First-principles data

OsRuB4 [Pmm2] (-1% equibiaxial strain in (001)) was studied in PBEsol, where its mean density of states in a window of roughly ±0.2 eV centred on EF equals 0.212 states/eV per atom, its total energy per atom referenced to zero strain equals 3.939 meV per atom and its avg. in-plane stress (+ = tension) equals -7.147 GPa.
Within HSE06@PBE, wurtzite MgSe [P6_3mc] is found to have a calculated Eg (direct) of 3.439 eV. Experimentally, MgSe (zincblende, F-43m) has a band gap of 4.0 eV.
ScNbO4 [I-4m2] was studied in PBE, where its ΔEf equals -3.00 eV/atom.
Within PBE, LaCu2Sn2 [P4/nmm] (+4.5% [001] uniaxial strain, lateral dimensions fixed) (remark: doubtful: the k-mesh, or the interpolation on it, may be too coarse) is found to have a mean density of states in a window of roughly ±0.2 eV centred on EF of 0.393 states/eV per atom.
Within PET-MAD-S 1.6 (machine-learned potential), SnSi9 [R3m] (remark: without LO-TO splitting) is found to have a maximum zone-center phonon frequency (no LO-TO splitting) of 504 1/cm.
Within vdW-DF-C09, Ag2CuSn [P3m1] (at 5 GPa) (remark: doubtful) is found to have an average band velocity magnitude at EF of 10.46 10⁵ m/s.
A 2D sheet of Sn3SSe5 was studied in r2SCAN, where its a-axis lattice constant equals 3.810 Å, its cell length b equals 19.77 Å, its mean nearest-neighbour distance equals 2.670 Å, its thickness between the outermost atoms equals 3.192 Å, its min. Sn–1NN distance equals 2.589 Å and its longest center-to-vertex distance in the Sn coordination polyhedron equals 2.729 Å.
zinc blende InP [F-43m] (-4.5% equibiaxial strain in (001)) was studied in GFN1-xTB (tight binding), where its lowest optical phonon frequency at Γ (imaginary shown as negative) equals 347.1 1/cm.